* a-Si3N4 with an areal density of 4.3 per nm² for NH2 and 4.3 per nm² for NH, reaction N-H* + MoO2Cl2 → N-MoO2Cl* + HCl at a full inhibitor layer of butyltrihydroxysilane (bound by Si(nBu)(OH)3 + NH2* → SiC4H11O3* + NH3; 3.4 per nm²), A = 1.16 nm² per cell: r2SCAN+rVV10 (remark: not checked against measurements; its edge-sharing tetrahedra may be unusually reactive; one patch of a glass that a learned potential made; other bonds change too; the slab has a lower form) adsorbed-product state energy with respect to the isolated reactants 0.62 eV
* charge-compensated Ga-doped tetragonal Hf0.5Zr0.5O2 (P42/nmc) with Ga on 6.25% of cation sites and vacancies on 1.56% of O sites, zero stress, one Hf15Zr15Ga2O63 special quasirandom structure (SQS): HSE06 on r2SCAN+rVV10 geometries (remark: not checked against measurements) ΔE_HOMO relative to the polar Pca2_1 phase, aligned at the anions -0.14 eV, ΔE_CBM vs polar Pca21 phase (anion alignment) 0.53 eV